| formula | case | theory | remark | position of the 0/-2 charge transition level relative to the valence-band maximum of 4H-SiC [eV] |
|---|---|---|---|---|
| near-interface H-decorated B_C defect in the polar-face SiO2/4H-SiC stack | 3.8 Å into the 4H-SiC from interface 1, the Si face, (0001), of 4H-SiC against SiO2 | TASK | one site in one model; the passivant doesn't stay bonded at the defect; the same calculation in HSE06 missed its lab check | 2.60 |